Simulation summary

According to SG4, Cd$_{3}$Mg$_{2}$S$_{4}$Se [R3m] has a CBM effective mass of 0.16 mₑ.
According to LDA, Pb$_{3}$CaTe$_{4}$ [Cmmm] (remark: doubtful: it includes the strain energy of another functional's geometry) has a heat of formation of -0.67 eV per atom.
At the r2SCAN+rVV10 level, cubic perovskite strontium metasilicate (under uniaxial strain of +3% in the [110] direction) shows an E$_{strain}$ of 10.60 meV per atom and a uniaxial stress (tension positive) of 11.41 GPa.
At the PBEsol level, ZrNb$_{2}$CN$_{2}$ [Imm2] shows a lowest Γ-point phonon frequency excluding acoustic modes (imaginary reported as negative) of 150.4 cm⁻¹.